Formula & Space group & Functional & Largest lasting moment of a d shell in the paramagnet [μB] & Largest instantaneous moment of a d shell [μB] & Mass enhancement of the quasiparticles \\
\hline
NbS₂ & Cm, #8 & PBEsol+DMFT & 0.259 & 1.690 & 1.186 \\